monoclinic TiLi4CO6 (C2, #5) (-3% biaxial strain in the (001) plane, other dimensions held) was studied in hybrid DFT (HSE06), where its calculated Eg^dir equals 6.271 eV. AgCuCr2O4 (C2/m) was studied in SevenNet-l3i5+D3(BJ) (machine-learned potential), where its V/N equals 11.7 Å3/atom.